Relaxed structures from a DFT study of Si on C's site near the interface of SiO2 on the polar faces of 4H-SiC (model 3)

They can include metastable forms and reference structures, such as a clean host or a free molecule. Learned potentials proposed many of the starting structures, and made any amorphous part.

A periodic cell (C90H8O62Si120, charge +2, net moment 2 μB), relaxed in r2SCAN:
280
Lattice="11.0972 0 0 -0.4268 11.089 0 -0.2774 0.1456 26.3739" pbc="T T T"
C 5.511 9.631 0.439
Si 7.348 10.098 0.402
C 8.035 0.848 0.485
C 5.021 1.531 0.641
C 7.128 3.772 0.643
C 4.11 4.511 0.581
C 3.23 7.504 0.552
C -0.001 0.038 0.728
C 1.937 2.174 0.718
C 10.121 3.046 0.704
C 1.129 5.239 0.732
C 9.25 6.036 0.834
C 6.32 6.715 0.765
C 0.254 8.194 0.802
C 2.4 10.409 0.791
Si 9.759 1.282 1.202
Si 6.74 2.016 1.224
Si 3.707 2.753 1.19
Si 2.848 5.746 1.241
Si 5.005 7.947 1.202
Si 4.21 10.868 1.17
Si 0.719 3.509 1.314
Si 8.83 4.266 1.308
Si 5.842 4.975 1.286
Si -0.132 6.466 1.38
Si 1.99 8.662 1.357
Si 7.972 7.215 1.508
C 8.306 9.077 1.491
Si 10.16 9.463 1.468
Si 1.608 0.532 1.59
Si 7.408 9.889 2.933
C 6.758 2.003 3.139
C 3.734 2.73 3.132
C 4.177 10.837 3.122
C 9.798 1.297 3.167
C 0.772 3.493 3.212
C 8.876 4.182 3.21
C 5.865 4.938 3.188
C 2.872 5.692 3.16
C 4.971 7.852 3.15
C 2.07 8.631 3.246
C -0.091 6.436 3.265
C 10.293 9.385 3.348
C 1.634 0.516 3.388
C 8.03 7.05 3.358
Si 6.241 0.34 3.792
Si 3.357 1.022 3.849
Si 8.474 2.469 3.825
Si 5.44 3.223 3.794
Si 2.472 3.974 3.813
Si 4.556 6.147 3.812
Si 3.766 9.115 3.838
Si 0.362 1.804 3.89
Si 10.58 4.708 3.863
Si 7.588 5.353 3.893
Si 1.621 6.912 3.872
Si 9.745 7.653 3.938
Si 6.631 8.117 3.97
Si 0.853 9.853 3.974
Si 9.163 10.725 3.981
C 6.339 0.24 5.683
C 3.361 1.003 5.745
C 8.467 2.466 5.73
C 5.465 3.206 5.701
C 2.485 3.962 5.724
C 4.603 6.17 5.723
C 3.768 9.126 5.743
C 0.351 1.756 5.779
C 10.591 4.703 5.761
C 7.593 5.401 5.777
C 1.631 6.916 5.768
C 9.74 7.659 5.814
C 6.722 8.348 5.809
C 0.807 9.868 5.841
C 8.928 10.626 5.82
Si 6.755 1.98 6.336
Si 1.645 0.521 6.412
Si 9.751 1.27 6.417
Si 3.765 2.732 6.361
Si 0.784 3.482 6.391
Si 8.891 4.192 6.381
Si 5.878 4.931 6.364
Si 2.904 5.679 6.381
Si -0.07 6.424 6.411
Si 8.035 7.131 6.411
Si 5.011 7.88 6.409
Si 2.072 8.628 6.425
Si 7.19 10.097 6.359
Si 4.196 10.844 6.366
Si 10.193 9.372 6.452
C 6.743 1.975 8.221
C 3.755 2.734 8.247
C 5.876 4.943 8.248
C 1.631 0.523 8.304
C 9.744 1.252 8.282
C 0.784 3.478 8.283
C 8.897 4.206 8.258
C 2.902 5.686 8.274
C -0.067 6.436 8.299
C 8.034 7.158 8.282
C 5.02 7.889 8.285
C 2.061 8.635 8.312
C 10.173 9.383 8.331
C 7.18 10.101 8.251
C 4.19 10.853 8.251
Si 7.176 3.712 8.845
Si 8.031 0.743 8.871
Si 5.026 1.497 8.872
Si 2.065 2.248 8.932
Si 10.174 2.971 8.903
Si 4.17 4.448 8.902
Si 1.204 5.201 8.933
Si 9.325 5.938 8.909
Si 6.325 6.668 8.892
Si 3.322 7.396 8.949
Si 8.466 8.877 8.94
Si 5.466 9.618 8.892
Si 2.483 10.366 8.925
Si 0.356 8.156 8.972
Si -0.506 11.113 8.953
C 8.018 0.737 10.742
C 7.175 3.723 10.708
C 5.009 1.505 10.757
C 2.061 2.26 10.838
C 10.166 2.963 10.776
C 4.158 4.459 10.794
C 1.191 5.212 10.829
C 9.334 5.952 10.79
C 6.331 6.683 10.766
C 5.458 9.62 10.775
C 2.471 10.378 10.818
C 3.311 7.401 10.852
C 0.353 8.18 10.886
C 8.47 8.875 10.85
C -0.524 11.124 10.857
Si 6.733 1.994 11.299
Si 8.889 4.219 11.337
Si 5.883 4.957 11.331
Si 0.754 3.491 11.441
Si 5.034 7.893 11.414
Si 7.164 10.11 11.409
Si 4.184 10.866 11.407
Si 1.62 0.535 11.461
Si 9.677 1.265 11.452
Si 3.774 2.753 11.488
Si 2.883 5.675 11.503
Si -0.073 6.451 11.494
Si 8.033 7.131 11.466
Si 2.064 8.673 11.517
Si 10.161 9.41 11.543
C 6.729 1.975 13.106
C 5.868 4.964 13.145
C 8.918 4.227 13.155
C 1.618 0.569 13.338
C 0.722 3.498 13.313
C 5.041 7.862 13.281
C 7.153 10.086 13.279
C 4.203 10.864 13.284
C 9.625 1.275 13.369
C -0.05 6.465 13.406
C 8.041 7.085 13.39
C 2.095 8.706 13.441
C 3.806 2.761 13.461
C 2.876 5.656 13.453
C 10.167 9.438 13.498
Si 6.332 0.313 13.794
Si 3.37 1.006 13.939
Si 0.249 1.779 13.872
Si 8.287 2.636 13.892
Si 5.656 3.28 13.917
Si 10.521 4.741 13.924
Si 7.543 5.244 13.918
Si 4.64 6.126 13.891
Si 6.748 8.334 13.879
Si 3.865 9.147 13.988
Si 8.786 10.641 14.029
Si 2.398 3.899 14.073
Si 1.661 6.983 14.06
Si 9.727 7.664 14.051
Si 0.818 9.977 14.095
C 7.168 3.709 15.136
O 6.457 0.544 15.402
O 0.092 1.864 15.479
O 10.197 4.806 15.543
O 4.854 5.946 15.496
H 9.714 7.634 15.532
O 6.708 8.243 15.5
O 3.432 0.832 15.556
O 4.238 9.147 15.611
O 2.058 3.627 15.697
O 1.775 7.202 15.683
O 1.019 10.236 15.73
O 8.465 10.665 15.655
H 7.168 3.704 16.221
Si 5.554 8.751 16.527
Si 7.12 11.106 16.48
Si 2.405 0.162 16.615
Si 1.015 2.644 16.553
Si 10.502 4.875 17.137
Si 4.691 6.062 17.096
Si 1.847 6.768 17.246
O 6.309 9.956 17.304
O 1.709 1.439 17.354
O 7.925 1.228 17.455
O 0.009 3.428 17.542
O 0.57 5.884 17.499
O 3.157 5.88 17.503
O 5.193 7.546 17.533
O 5.496 4.878 17.803
O 2.734 10.528 17.823
O 9.309 5.476 18.052
O 1.802 7.881 18.409
Si 7.597 1.713 18.943
O 6.986 3.2 18.992
Si 5.683 4.124 19.217
Si 9.587 6.31 19.449
O 10.467 7.688 19.384
Si 2.561 10.546 19.436
O 4.409 3.213 19.625
O 6.548 0.692 19.658
Si 0.868 8.25 19.696
O 8.994 1.743 19.758
O 1.124 9.857 19.826
O 3.801 9.619 19.921
O 8.126 6.724 19.975
O 3.052 0.95 20.072
O 5.949 5.236 20.357
O 10.373 5.267 20.423
O 5.844 7.894 20.533
Si 3.819 2.206 20.761
Si 6.742 6.577 20.781
O 1.307 7.631 21.139
Si 4.738 8.954 21.051
Si 6.275 0.635 21.264
Si 9.043 1.815 21.363
O 5.04 1.6 21.643
O 5.533 10.207 21.739
O 2.881 3.046 21.773
O 10.195 0.827 21.925
O 7.617 1.253 21.942
O 9.315 3.316 21.872
Si 10.309 4.591 21.887
O 3.758 8.147 22.048
O 2.761 5.702 22.058
Si 2.414 7.275 22.258
O 7.117 6.415 22.354
O 0.648 4.171 22.474
Si 2.257 4.269 22.615
O 9.665 5.683 22.889
O 8.672 9.767 23.002
Si 9.484 11.148 23.304
Si 8.246 6.144 23.463
O 1.921 7.554 23.824
O 6.203 8.749 24.061
Si 7.818 8.943 24.107
O -0.203 10.992 24.089
O 2.687 4.23 24.203
O 9.01 0.982 24.28
O 8.516 7.515 24.285
O 6.25 0.173 24.544
O 7.133 2.588 24.505
O 5.277 4.244 24.581
O 7.761 5.099 24.581
O 3.743 9.199 24.572
O 4.047 6.477 24.75
Si 5.208 9.765 24.895
Si 7.556 1.13 24.966
Si 3.069 7.763 24.992
Si 3.896 4.886 25.077
Si 6.756 3.991 25.155
O 7.952 9.851 25.432
Si 0.765 0.367 25.526
O 1.331 1.938 25.687
O 1.69 10.526 25.761
H 4.752 1.681 25.915
H 9.882 3.227 25.979
H 0.788 5.384 26.006
H 6.173 6.862 26.049
H 8.965 6.245 26.12
H -0.038 8.34 26.076

A periodic cell (C90H8O62Si120), relaxed in r2SCAN:
280
Lattice="11.0972 0 0 -0.4268 11.089 0 -0.2774 0.1456 26.3739" pbc="T T T"
C 8.047 0.868 0.542
C 4.119 4.514 0.601
C 3.286 7.503 0.552
C 5.461 9.667 0.555
C 0.046 0.075 0.726
C 5.026 1.548 0.692
C 1.966 2.204 0.75
C 10.143 3.039 0.705
C 7.129 3.78 0.652
C 1.159 5.243 0.731
C 6.323 6.733 0.74
C 8.56 8.984 0.69
C 9.308 5.983 0.767
C 0.351 8.186 0.792
C 2.414 10.428 0.83
Si 7.196 10.206 1.022
Si 9.783 1.29 1.237
Si 3.717 2.774 1.239
Si 6.736 2.049 1.285
Si 0.735 3.523 1.325
Si 8.853 4.256 1.297
Si 5.85 5.006 1.289
Si 2.867 5.76 1.251
Si 8.043 7.22 1.321
Si 5.02 7.963 1.259
Si 4.184 10.907 1.26
Si -0.098 6.474 1.362
Si 2.046 8.671 1.363
Si 10.245 9.468 1.388
Si 1.624 0.564 1.612
C 9.778 1.334 3.18
C 6.713 2.102 3.184
C 3.72 2.782 3.167
C 0.764 3.529 3.22
C 8.869 4.222 3.198
C 5.856 5.012 3.183
C 2.873 5.734 3.166
C -0.09 6.469 3.248
C 8.052 7.148 3.219
C 4.972 7.911 3.173
Si 7.187 10.162 3.177
C 4.101 10.919 3.187
C 2.077 8.668 3.253
C 10.261 9.415 3.273
C 1.598 0.563 3.403
Si 8.447 2.51 3.833
Si 5.43 3.307 3.811
Si 2.459 4.021 3.824
Si 7.598 5.442 3.827
Si 4.556 6.213 3.818
Si 6.142 0.466 3.908
Si 3.309 1.071 3.881
Si 0.33 1.841 3.897
Si 10.572 4.747 3.853
Si 1.617 6.953 3.866
Si 9.738 7.701 3.881
Si 6.676 8.206 3.913
Si 3.762 9.179 3.861
Si 0.821 9.883 3.939
Si 9.118 10.723 3.946
C 8.443 2.511 5.74
C 5.445 3.271 5.718
C 2.466 4.012 5.733
C 7.587 5.471 5.732
C 4.586 6.223 5.725
C 6.28 0.328 5.787
C 3.328 1.056 5.772
C 0.329 1.804 5.785
C 10.577 4.747 5.753
C 1.617 6.959 5.764
C 9.725 7.705 5.777
C 6.72 8.39 5.791
C 3.756 9.182 5.763
C 0.781 9.907 5.818
C 8.921 10.665 5.818
Si 1.615 0.563 6.409
Si 9.73 1.304 6.411
Si 6.726 2.045 6.373
Si 3.745 2.785 6.371
Si 0.764 3.526 6.391
Si 8.871 4.244 6.363
Si 5.87 4.994 6.352
Si 2.89 5.728 6.38
Si -0.089 6.472 6.393
Si 8.021 7.188 6.393
Si 5.011 7.931 6.398
Si 2.055 8.675 6.416
Si 10.17 9.416 6.439
Si 7.166 10.153 6.351
Si 4.163 10.906 6.407
C 8.879 4.252 8.248
C 5.869 4.992 8.242
C 1.608 0.559 8.305
C 9.724 1.292 8.281
C 6.727 2.032 8.251
C 3.739 2.778 8.256
C 0.767 3.519 8.282
C 2.888 5.729 8.274
C -0.083 6.478 8.287
C 8.025 7.2 8.271
C 5.009 7.934 8.28
C 2.042 8.678 8.308
C 10.159 9.419 8.323
C 7.163 10.145 8.253
C 4.16 10.896 8.283
Si 10.995 0.062 8.945
Si 8.013 0.787 8.871
Si 5.007 1.543 8.884
Si 2.045 2.288 8.927
Si 10.153 3.012 8.893
Si 7.163 3.762 8.851
Si 4.158 4.494 8.896
Si 1.187 5.243 8.923
Si 9.309 5.98 8.897
Si 6.314 6.715 8.883
Si 3.309 7.441 8.938
Si 8.449 8.919 8.928
Si 5.45 9.662 8.892
Si 2.458 10.405 8.931
Si 0.338 8.196 8.962
C 8.004 0.772 10.745
C 7.165 3.76 10.713
C 4.996 1.538 10.768
C 2.047 2.291 10.837
C 10.152 2.998 10.77
C 4.149 4.493 10.791
C 1.179 5.244 10.823
C 9.323 5.984 10.782
C 6.32 6.717 10.76
C 3.299 7.436 10.847
C 8.457 8.908 10.843
C 5.445 9.653 10.777
C 2.453 10.408 10.824
C -0.112 0.068 10.855
C 0.34 8.21 10.881
Si 6.724 2.025 11.296
Si 8.883 4.25 11.328
Si 5.877 4.988 11.322
Si 9.668 1.296 11.44
Si 0.743 3.519 11.426
Si 8.027 7.161 11.449
Si 5.025 7.922 11.403
Si 7.156 10.14 11.397
Si 4.17 10.892 11.4
Si 1.607 0.563 11.453
Si 3.763 2.783 11.479
Si 2.874 5.705 11.487
Si -0.083 6.48 11.48
Si 2.051 8.699 11.509
Si 10.151 9.44 11.528
C 6.717 2 13.107
C 8.906 4.258 13.149
C 5.858 4.991 13.138
C 1.606 0.594 13.336
C 0.711 3.523 13.306
C 5.029 7.886 13.276
C 7.14 10.113 13.27
C 4.186 10.884 13.281
C 9.614 1.304 13.366
C 2.865 5.681 13.445
C -0.061 6.491 13.399
C 8.03 7.115 13.377
C 2.08 8.727 13.444
C 3.793 2.787 13.461
C 10.154 9.465 13.493
Si 6.318 0.332 13.773
Si 3.361 1.029 13.928
Si 0.24 1.8 13.857
Si 8.284 2.657 13.876
Si 5.649 3.304 13.905
Si 10.515 4.763 13.9
Si 7.537 5.27 13.898
Si 4.632 6.144 13.871
Si 6.741 8.355 13.856
Si 1.651 6.999 14.048
Si 9.716 7.688 14.032
Si 3.854 9.163 13.978
Si 8.776 10.665 14.01
Si 2.39 3.92 14.056
Si 0.806 9.998 14.082
C 7.164 3.732 15.125
O 6.414 0.53 15.39
O 0.092 1.873 15.471
O 10.213 4.825 15.531
O 4.842 5.94 15.483
H 9.703 7.655 15.515
O 6.702 8.25 15.482
O 3.423 0.85 15.552
O 4.22 9.135 15.613
O 8.444 10.68 15.644
O 2.052 3.645 15.691
O 1.777 7.195 15.686
O 1.01 10.25 15.728
H 7.17 3.723 16.21
Si 7.084 11.093 16.45
Si 1.016 2.653 16.537
Si 5.544 8.732 16.509
Si 2.398 0.174 16.604
Si 10.513 4.882 17.115
Si 4.704 6.029 17.079
Si 1.864 6.755 17.241
O 6.292 9.94 17.294
O 7.85 1.223 17.43
O 1.707 1.452 17.353
O 0.007 3.432 17.533
O 0.582 5.88 17.517
O 3.171 5.864 17.509
O 5.214 7.512 17.519
O 5.499 4.819 17.775
O 2.727 10.537 17.817
O 9.316 5.485 18.029
O 1.83 7.861 18.419
Si 7.569 1.64 18.941
O 7.031 3.161 19.042
Si 5.711 4.084 19.198
Si 9.625 6.279 19.438
O 10.498 7.663 19.407
Si 2.572 10.534 19.428
O 4.453 3.164 19.637
O 6.495 0.655 19.668
O 8.986 1.514 19.713
Si 0.901 8.227 19.709
O 1.143 9.839 19.829
O 3.817 9.61 19.914
O 8.172 6.681 19.995
O 3.065 0.931 20.083
O 5.954 5.232 20.302
O 10.432 5.206 20.364
O 5.884 7.89 20.45
Si 6.753 6.562 20.742
Si 3.851 2.17 20.78
Si 4.768 8.916 21.017
O 1.344 7.627 21.159
Si 6.277 0.573 21.287
Si 9.071 1.629 21.314
O 5.048 1.542 21.678
O 9.409 3.139 21.7
O 2.924 3.024 21.785
Si 10.335 4.447 21.786
O 5.558 10.138 21.754
O 10.188 0.657 21.942
O 7.636 1.165 21.941
O 3.823 8.063 22
O 2.752 5.667 22.065
O 7.055 6.389 22.323
Si 2.458 7.248 22.271
O 0.665 4.095 22.43
Si 2.264 4.23 22.627
O 9.554 5.419 22.783
O 8.819 9.641 23.163
Si 8.197 5.991 23.381
Si 9.554 11.066 23.385
O 2.023 7.574 23.835
O -0.09 11.069 24.086
O 2.655 4.204 24.215
O 8.715 7.284 24.156
Si 8.157 8.751 24.34
O 9.033 0.807 24.389
O 7.233 2.535 24.533
O 7.615 5.061 24.535
O 6.552 8.728 24.518
O 5.212 4.037 24.616
O 3.999 9.073 24.554
O 5.928 11.189 24.6
O 4.094 6.383 24.735
Si 3.191 7.723 25.007
Si 7.597 1.079 25.072
Si 3.888 4.808 25.105
Si 5.375 9.723 25.089
Si 6.72 3.904 25.176
Si 0.842 0.409 25.55
O 1.39 1.98 25.702
O 8.807 9.293 25.704
O 1.756 10.551 25.776
H 4.745 1.679 25.966
H 9.907 3.215 25.981
H 0.82 5.386 26.006
H 6.079 6.875 26.018
H 9.077 6.147 26.05
H 0.076 8.335 26.069

A periodic cell (C90H8O62Si120, charge +1, net moment 1 μB), relaxed in r2SCAN:
280
Lattice="11.0972 0 0 -0.4268 11.089 0 -0.2774 0.1456 26.3739" pbc="T T T"
C 8.051 0.87 0.533
C 3.283 7.504 0.547
C 5.459 9.665 0.545
C 7.13 3.78 0.647
C 4.117 4.515 0.597
C 0.048 0.079 0.721
C 5.026 1.548 0.683
C 1.966 2.207 0.743
C 10.144 3.044 0.7
C 1.157 5.248 0.726
C 6.32 6.731 0.734
C 8.561 8.985 0.684
C 9.306 5.988 0.764
C 0.347 8.191 0.786
C 2.413 10.43 0.825
Si 7.182 10.216 1.006
Si 9.787 1.294 1.226
Si 3.717 2.776 1.228
Si 2.866 5.762 1.243
Si 5.014 7.96 1.247
Si 4.185 10.906 1.242
Si 6.738 2.048 1.265
Si 0.736 3.527 1.318
Si 8.851 4.26 1.288
Si 5.847 5.002 1.278
Si 8.036 7.222 1.307
Si -0.1 6.478 1.356
Si 2.044 8.671 1.354
Si 10.246 9.475 1.38
Si 1.626 0.567 1.603
C 9.789 1.346 3.176
C 6.732 2.073 3.174
C 3.727 2.778 3.161
C 0.767 3.534 3.215
C 8.869 4.237 3.192
C 5.861 5.003 3.177
C 2.871 5.733 3.162
C -0.094 6.476 3.244
C 8.044 7.184 3.209
C 4.965 7.904 3.168
C 2.067 8.668 3.248
Si 7.209 10.15 3.164
C 4.124 10.904 3.178
C 10.248 9.425 3.268
C 1.608 0.562 3.398
Si 8.459 2.522 3.837
Si 5.428 3.3 3.815
Si 2.46 4.023 3.825
Si 7.591 5.452 3.829
Si 4.549 6.203 3.821
Si 6.12 0.477 3.927
Si 3.313 1.076 3.885
Si 0.342 1.851 3.899
Si 10.574 4.754 3.854
Si 1.614 6.954 3.868
Si 9.738 7.711 3.885
Si 6.642 8.203 3.936
Si 3.75 9.169 3.865
Si 0.819 9.89 3.941
Si 9.127 10.752 3.962
C 8.45 2.516 5.737
C 5.452 3.267 5.714
C 2.471 4.01 5.73
C 7.589 5.476 5.728
C 4.588 6.22 5.723
C 6.287 0.323 5.775
C 3.335 1.054 5.769
C 0.335 1.805 5.783
C 10.581 4.749 5.75
C 1.619 6.958 5.762
C 9.726 7.709 5.776
C 6.717 8.392 5.795
C 3.755 9.177 5.761
C 0.782 9.908 5.816
C 8.924 10.671 5.821
Si 1.618 0.562 6.416
Si 9.738 1.309 6.421
Si 6.739 2.05 6.378
Si 3.749 2.784 6.377
Si 0.769 3.528 6.396
Si 8.879 4.249 6.367
Si 5.874 4.995 6.357
Si 2.891 5.727 6.385
Si -0.086 6.472 6.398
Si 8.028 7.188 6.401
Si 5.007 7.928 6.409
Si 2.052 8.671 6.423
Si 10.175 9.416 6.447
Si 7.177 10.148 6.368
Si 4.161 10.895 6.413
C 6.731 2.028 8.247
C 8.881 4.254 8.245
C 5.872 4.991 8.239
C 1.613 0.56 8.304
C 9.729 1.294 8.282
C 3.743 2.778 8.255
C 0.77 3.52 8.281
C 2.89 5.729 8.273
C -0.081 6.479 8.286
C 8.027 7.201 8.271
C 5.01 7.933 8.283
C 2.043 8.677 8.308
C 10.161 9.42 8.324
C 7.166 10.145 8.255
C 4.166 10.895 8.281
Si 8.019 0.787 8.879
Si 5.01 1.543 8.888
Si 2.049 2.288 8.933
Si 10.157 3.014 8.899
Si 7.166 3.763 8.854
Si 4.161 4.494 8.901
Si 1.189 5.244 8.929
Si 9.313 5.981 8.904
Si 6.316 6.714 8.889
Si 3.31 7.44 8.946
Si 8.455 8.918 8.938
Si 5.452 9.659 8.9
Si 2.46 10.404 8.936
Si 10.999 0.063 8.953
Si 0.341 8.196 8.969
C 8.008 0.771 10.746
C 7.168 3.759 10.711
C 4.999 1.538 10.766
C 2.05 2.292 10.837
C 10.155 2.998 10.771
C 4.151 4.493 10.791
C 1.181 5.245 10.824
C 9.325 5.985 10.783
C 6.323 6.716 10.761
C 3.302 7.436 10.848
C 8.46 8.908 10.845
C 5.448 9.652 10.779
C 2.457 10.408 10.823
C -0.109 0.068 10.856
C 0.342 8.211 10.883
Si 6.727 2.025 11.301
Si 8.885 4.25 11.333
Si 5.879 4.987 11.327
Si 9.672 1.296 11.446
Si 0.746 3.52 11.431
Si 5.027 7.921 11.409
Si 7.159 10.139 11.404
Si 4.173 10.893 11.405
Si 1.611 0.564 11.458
Si 3.765 2.783 11.485
Si 2.876 5.704 11.493
Si -0.08 6.48 11.486
Si 8.029 7.161 11.456
Si 2.054 8.7 11.514
Si 10.154 9.44 11.535
C 6.72 2.001 13.108
C 5.861 4.99 13.139
C 8.908 4.258 13.15
C 1.609 0.595 13.336
C 0.714 3.523 13.307
C 5.031 7.886 13.278
C 7.143 10.112 13.272
C 4.189 10.885 13.282
C 9.617 1.304 13.368
C 2.868 5.681 13.446
C -0.059 6.491 13.401
C 8.032 7.115 13.379
C 2.083 8.727 13.444
C 3.796 2.787 13.46
C 10.157 9.465 13.494
Si 6.321 0.332 13.778
Si 3.364 1.029 13.932
Si 0.243 1.801 13.861
Si 8.287 2.658 13.88
Si 5.651 3.304 13.909
Si 10.517 4.763 13.904
Si 7.54 5.269 13.902
Si 4.634 6.143 13.877
Si 6.743 8.355 13.862
Si 9.719 7.688 14.037
Si 3.857 9.164 13.982
Si 8.778 10.666 14.015
Si 2.392 3.92 14.06
Si 1.654 7 14.052
Si 0.809 9.999 14.086
C 7.166 3.732 15.127
O 6.419 0.533 15.392
O 0.095 1.874 15.472
O 10.21 4.823 15.531
O 4.846 5.937 15.486
H 9.705 7.656 15.519
O 6.703 8.25 15.486
O 3.426 0.849 15.553
O 4.223 9.138 15.614
O 8.447 10.68 15.645
O 2.055 3.644 15.691
O 1.782 7.199 15.685
O 1.013 10.251 15.729
H 7.171 3.724 16.212
Si 1.019 2.654 16.541
Si 5.545 8.734 16.514
Si 7.088 11.094 16.455
Si 2.401 0.174 16.608
Si 10.511 4.882 17.117
Si 4.703 6.03 17.084
Si 1.864 6.757 17.241
O 6.294 9.942 17.296
O 7.855 1.227 17.431
O 1.711 1.453 17.354
O 0.01 3.435 17.534
O 0.578 5.886 17.509
O 3.169 5.862 17.506
O 5.21 7.515 17.521
O 5.5 4.826 17.785
O 2.729 10.536 17.82
O 9.313 5.483 18.029
O 1.831 7.862 18.419
Si 7.571 1.645 18.94
O 7.029 3.162 19.044
Si 5.711 4.086 19.205
Si 9.622 6.281 19.436
O 10.496 7.663 19.405
Si 2.571 10.534 19.43
O 4.452 3.167 19.643
O 6.503 0.653 19.669
O 8.988 1.527 19.715
Si 0.897 8.229 19.706
O 1.141 9.839 19.831
O 3.816 9.61 19.917
O 8.17 6.685 19.994
O 3.066 0.93 20.087
O 5.958 5.228 20.317
O 10.425 5.208 20.367
O 5.879 7.888 20.454
Si 6.753 6.564 20.743
Si 3.854 2.168 20.781
Si 4.766 8.916 21.018
O 1.339 7.625 21.156
Si 6.28 0.57 21.285
Si 9.07 1.638 21.314
O 5.054 1.541 21.679
O 9.399 3.146 21.718
O 2.929 3.018 21.794
Si 10.333 4.45 21.788
O 5.558 10.137 21.76
O 10.194 0.666 21.937
O 7.641 1.157 21.947
O 3.82 8.067 22.007
O 2.755 5.666 22.066
O 7.066 6.406 22.328
Si 2.455 7.247 22.261
O 0.664 4.092 22.429
Si 2.263 4.228 22.62
O 9.567 5.427 22.797
O 8.819 9.644 23.161
Si 8.207 6 23.381
Si 9.559 11.069 23.371
O 2.018 7.568 23.833
O -0.088 11.062 24.081
O 2.65 4.208 24.216
O 8.72 7.287 24.177
Si 8.152 8.754 24.33
O 9.045 0.806 24.39
O 7.24 2.539 24.529
O 7.617 5.071 24.539
O 6.547 8.724 24.511
O 5.212 4.035 24.616
O 3.989 9.079 24.554
O 5.931 11.19 24.599
O 4.101 6.387 24.738
Si 3.187 7.722 24.993
Si 7.604 1.08 25.053
Si 3.886 4.809 25.092
Si 5.372 9.723 25.07
Si 6.723 3.909 25.163
Si 0.845 0.412 25.537
O 1.391 1.982 25.699
O 8.783 9.316 25.704
O 1.759 10.554 25.774
H 4.745 1.682 25.957
H 9.908 3.222 25.976
H 0.817 5.391 26.001
H 9.072 6.155 26.047
H 6.074 6.871 26.012
H 0.07 8.341 26.062
